First-principles data

Sc₂Ni₂Sn (P4/mbm, No. 127)
functional: PET-OMat-S (machine-learned potential)
heat of formation: -0.62 eV atom⁻¹

CsRbGeF6 (F-43m), (110) surface, 6.4 Å film
functional: SevenNet-l3i5 (machine-learned potential)
specific surface energy: 0.13 J m⁻²

Y₂Ga₂AlN₅ (Cm, No. 8)
functional: PET-OMAD-S (machine-learned potential)
highest Gamma-point phonon wavenumber of the calculated cell: 700.6 cm^-1

byströmite (MgSb₂O₆), neutral missing Mg atom, 36-atom cell
functional: DFT-r2SCAN
remark: doubtful: the moment doesn't fit the electron count, so bands are partly filled on this k-mesh
M_tot per cell: 1.108 μ_B
largest local magnetic moment (spin contribution): 0.429 μ_B

ordered In₀.₅Ga₀.₅Se₀.₅Te₀.₅ (Cm, No. 8), isolated sheet, 2 layers
functional: rev-vdW-DF2
computed minimum direct band gap: 1.093 eV

Sb4Se3Te3 (P-1)
functional: r2SCAN+D3(BJ)
computed HOMO-LUMO gap: 0.051 eV

Ca₂PbF₆ (P3̄m1, No. 164)
functional: SevenNet-0 (machine-learned potential)
lowest ω_opt(Γ) (< 0 if imaginary): 67.35 cm^-1

VCo3 (I4/mmm), (100) surface, 5.2 Å film
functional: DFT (LDA)
remark: doubtful
E_vac − EF: 4.46 eV

CuAlSSe (Cm, No. 8), Br dopant on a Se site, under -2.25% of biaxial strain in the (11-20) plane (on the ordered crystal's own axes), 1 in 9
functional: DFT-PBE
lattice parameter a: 6.573 Å
b: 3.966 Å
unit-cell edge length c: 6.650 Å
mean dopant-site bond length (CN = 4): 2.926 Å
atomic volume change ΔΩ/Ω0: 0.759 %

HgIn₂Se₄ (C2, No. 5)
functional: DFT-PBEsol
electron effective mass: 0.07 m₀

(0 1 0) ordered W₀.₅Mo₀.₅ surface (Imma, No. 74), 8.9 Å film
functional: DFT-PBEsol
computed E_gap: 0.00 eV

(112̄0) ordered Ga₀.₅Al₀.₅P surface (R3m, No. 160), 5.8 Å film
functional: DFT-PBEsol
electron affinity: 5.12 eV

AuInGe₂N₄ (I4̄, No. 82), Zn dopant on an In site, 1 in 4
functional: DFT-r2SCAN
remark: doubtful
average DOS within approximately ±0.4 eV of the Fermi level: 0.144 states/eV per atom

ordered Al₀.₅In₀.₅GaO₃ (R3, No. 146)
functional: DFT-PBE
remark: doubtful: it includes the strain energy of another functional's geometry
E_mix (ref. InGaO₃ and AlGaO₃, both R3̄): 28.59 meV atom⁻¹

AgCu, (001)-oriented film, about 9 Å thick
functional: DFT-r2SCAN
average DOS within approximately ±0.2 eV of the Fermi level: 0.272 states/eV per atom

MgCdZn6O8 (Pm)
functional: DFT-r2SCAN
direction-averaged hole mass mh (harmonic mean): 0.722 m₀
E_mix (ref. MgZn₃O₄ and CdZn₃O₄, both Pm): 5.312 meV atom⁻¹

(1 1 0) RuRhAl₂ surface (P4/mmm, No. 123), 6.3 Å film
functional: BLYP
average DOS within approximately ±0.2 eV of the Fermi level: 0.755 states/eV per atom

CaMg₂I₆ (C2/m, No. 12), isolated sheet, 1 layer
functional: PBE+D3
valence band maximum below the vacuum level: 6.40 eV

(1 1 0) rocksalt CaS surface (Fm3̄m, No. 225), 10.0 Å film
functional: HSE03
computed E_gap: 2.77 eV
measured: bulk CaS (Fm-3m): band gap 4.4 eV

SnGeSi₄O₁₂ (C2, No. 5)
functional: r2SCAN+D3(BJ)-ATM
electron effective mass: 0.75 m₀

alpha-Ga2O3 (R-3c), As substituting for O, 8.33% As
functional: TPSS
M_tot per cell: 1 μ_B
largest local magnetic moment (spin contribution): 0.341 μ_B

SnSi3 (R3m), (11-20) surface, 8.1 Å film, hydrogen-capped
functional: DFT-r2SCAN
electron affinity: 3.44 eV

NiGaS2Br2 (Pmm2)
functional: rVV10
atomic volume: 22.0 Å³/atom

NbWAl₆ (P4/mmm, No. 123)
functional: PET-OMAD-S (machine-learned potential)
heat of formation: -0.28 eV atom⁻¹